Simulation summary

crystal; case; theory; remark; log₁₀[k(200 °C)/s⁻¹]; log₁₀[k(300 °C)/s⁻¹]; log₁₀[k(400 °C)/s⁻¹]
C diffusion into the Si-terminated C49-TiSi2(021) surface; axes a < c < b, 1.2 C atoms/nm², from its most stable site on the surface to that up to 2.37 Å deep; rev-vdW-DF2 + harmonic transition-state theory; "not checked against measurements; the real surface would probably be partly covered by its own adatoms"; -3.4; -0.5; 1.5
outward diffusion of S at the Ru(10-11) surface; 1.5 S atoms/nm², from its most stable site 2.15 to 4.3 Å deep to that on the surface; BEEF-vdW + harmonic transition-state theory on rescaled rev-vdW-DF2 geometries and vibrations; "not checked against measurements; a host atom moved far off its site; the saddle leads to a state with a displaced host atom"; 9.8; 10.4; 10.8